Computed values

formula & space group & case & theory & result \\
\hline
intermetallic RhPt & - & (10$\bar{1}$1) slab, about 9 Å thick ({533} on the underlying cubic axes), with Ni for the outermost Pt & PBEsol & ⟨d$_{NN}$⟩ 2.600 Å; thickness between the outermost atoms 8.178 Å; substituent–host NN distance in the slab 2.475 Å \\
Sc2O & I41/amd & (101) surface, 11.9 Å film & r2SCAN & ⟨d$_{NN}$⟩ 2.161 Å; film thickness (nucleus to nucleus) 10.76 Å; minimum nearest-neighbour distance 2.057 Å \\
rhombohedral zinc metasilicate (ZnSiO$_{3}$) & #160 & (11$\bar{2}$0) slab, 6.3 Å film & r2SCAN & ⟨d$_{NN}$⟩ 1.730 Å; film thickness (nucleus to nucleus) 4.958 Å; minimum nearest-neighbour distance 1.623 Å \\
SrCu2In5 & C2/m & (010) surface, 7.8 Å film & r2SCAN & ⟨d$_{NN}$⟩ 2.742 Å; film thickness (nucleus to nucleus) 6.784 Å; minimum nearest-neighbour distance 2.596 Å \\
(110)-oriented tetragonal intermetallic RuPt$_{5}$ surface & #123 & 3.9 Å film & r2SCAN & ⟨d$_{NN}$⟩ 2.622 Å; film thickness (nucleus to nucleus) 1.978 Å; minimum nearest-neighbour distance 2.396 Å \\
(110)-oriented tetragonal ordered FeGa$_{0.2}$Al$_{0.8}$ surface & #123 & 6.0 Å film & PBEsol & ⟨d$_{NN}$⟩ 2.441 Å; film thickness (nucleus to nucleus) 4.677 Å; minimum nearest-neighbour distance 2.401 Å \\
(010)-oriented monoclinic intermetallic CoCu$_{5}$Al$_{4}$ surface & #12 & 4.0 Å film & r2SCAN & ⟨d$_{NN}$⟩ 2.476 Å; film thickness (nucleus to nucleus) 2.276 Å; minimum nearest-neighbour distance 2.430 Å \\
(100)-oriented tetragonal intermetallic ZrIn$_{3}$ surface & #139 & 6.3 Å film & r2SCAN & ⟨d$_{NN}$⟩ 3.017 Å; film thickness (nucleus to nucleus) 4.386 Å; minimum nearest-neighbour distance 2.929 Å \\
Fe8Co2Si & C2/m & (100) surface, 13.7 Å film & PBEsol & ⟨d$_{NN}$⟩ 2.390 Å; film thickness (nucleus to nucleus) 12.81 Å; minimum nearest-neighbour distance 2.323 Å \\
(100)-oriented tetragonal lead telluride PbTe$_{2}$ surface & #140 & 6.9 Å film & r2SCAN & ⟨d$_{NN}$⟩ 2.938 Å; film thickness (nucleus to nucleus) 5.592 Å; minimum nearest-neighbour distance 2.776 Å \\
(110)-oriented tetragonal molybdenum ruthenium silicide MoRu$_{2}$Si surface & #123 & 8.1 Å film & r2SCAN & ⟨d$_{NN}$⟩ 2.487 Å; film thickness (nucleus to nucleus) 6.382 Å; minimum nearest-neighbour distance 2.401 Å \\
MgCd2ZnSe4 & P3m1 & (11-20) surface, 6.3 Å film & HSE06 & ⟨d$_{NN}$⟩ 2.517 Å; film thickness (nucleus to nucleus) 4.683 Å; minimum nearest-neighbour distance 2.377 Å \\
(110)-oriented tetragonal intermetallic Sc$_{4}$Pd$_{5}$Ag surface & #123 & 4.7 Å film & r2SCAN & ⟨d$_{NN}$⟩ 2.645 Å; film thickness (nucleus to nucleus) 2.860 Å; minimum nearest-neighbour distance 2.589 Å \\
(100)-oriented tetragonal scandium ruthenium cobalt phosphide ScRuCoP$_{2}$ surface & #119 & 5.7 Å film & r2SCAN & ⟨d$_{NN}$⟩ 2.334 Å; film thickness (nucleus to nucleus) 4.189 Å; minimum nearest-neighbour distance 2.169 Å \\
Zr3MoRu2Si3 & Amm2 & (010) surface, 17.7 Å film & r2SCAN & ⟨d$_{NN}$⟩ 2.570 Å; film thickness (nucleus to nucleus) 16.44 Å; minimum nearest-neighbour distance 2.385 Å \\
intermetallic Ca$_{2}$YZn$_{3}$ & - & (110) slab, about 8 Å thick, with Mg for the outermost Ca & PBEsol & ⟨d$_{NN}$⟩ 2.921 Å; thickness between the outermost atoms 4.741 Å; substituent–host NN distance in the slab 2.873 Å \\
La2OSe2 & Cmc21 & (100) surface, 8.3 Å film & HSE06 & ⟨d$_{NN}$⟩ 2.535 Å; film thickness (nucleus to nucleus) 8.323 Å; minimum nearest-neighbour distance 2.146 Å \\
(100)-oriented tetragonal niobium vanadium oxide NbVO$_{5}$ surface & #129 & 10.2 Å film & HSE06 & ⟨d$_{NN}$⟩ 1.708 Å; film thickness (nucleus to nucleus) 9.280 Å; minimum nearest-neighbour distance 1.566 Å \\
GdCuCd & P-62m & (10-10) surface, 6.4 Å film & PBEsol & ⟨d$_{NN}$⟩ 2.758 Å; film thickness (nucleus to nucleus) 4.953 Å; minimum nearest-neighbour distance 2.659 Å \\
Ta2W & I4/mmm & (001) surface, 19.5 Å film & r2SCAN & ⟨d$_{NN}$⟩ 2.755 Å; film thickness (nucleus to nucleus) 17.67 Å; minimum nearest-neighbour distance 2.695 Å \\
(110)-oriented cubic intermetallic CuInSn surface & #216 & 13.4 Å film & r2SCAN & ⟨d$_{NN}$⟩ 2.698 Å; film thickness (nucleus to nucleus) 11.40 Å; minimum nearest-neighbour distance 2.621 Å \\
La2SnO5 & Pbam & (100) surface, 9.8 Å film & HSE06 & ⟨d$_{NN}$⟩ 2.180 Å; film thickness (nucleus to nucleus) 8.463 Å; minimum nearest-neighbour distance 2.012 Å \\
PbPo & Fm-3m & (110) surface, 7.0 Å film & r2SCAN & ⟨d$_{NN}$⟩ 3.251 Å; film thickness (nucleus to nucleus) 4.634 Å; minimum nearest-neighbour distance 3.197 Å \\
strontium calcium magnesium phosphide SrCaMgP$_{2}$ & - & (110) slab, about 8 Å thick (on the ordered crystal's own axes), with Hg for the outermost Ca & PBEsol & ⟨d$_{NN}$⟩ 2.615 Å; thickness between the outermost atoms 6.907 Å; substituent–host NN distance in the slab 2.449 Å \\